Computed values

We ran HSE12s on 1T-palladium diselenide (at 5 GPa) (remark: doubtful) and found that its mean Fermi velocity is 5.952 10⁵ m/s.

When L12 Pd$_3$Cr is calculated with SevenNet-l3i5 (machine-learned potential) (remark: not the ground state), the lowest optical phonon at the zone centre (negative if imaginary) is 88.35 cm⁻¹.